DFT results

Ba4PtAu [C2/m] was studied in DFT-r2SCAN, where its N(E) within ~0.2 eV of EF equals 0.701 states/eV per atom, its G_VRH equals 6.23 GPa, its Young's modulus (Voigt–Reuss–Hill average) equals 16.22 GPa, its VRH Poisson's ratio equals 0.302, its polycrystalline longitudinal elastic wave velocity vl equals 2.016 km/s and its aggregate shear-wave velocity VS equals 1.074 km/s.
PtAg3 [I4/mmm] (same cell size and shape as PtZn3) was studied in r2SCAN+SOC, where its N(E) within ~0.2 eV of EF equals 0.278 states/eV per atom and its mean Fermi speed equals 9.299 10⁵ m/s.